[r²SCAN+rVV10] LaSbTe in #139, (001) surface: work function = 5.55 eV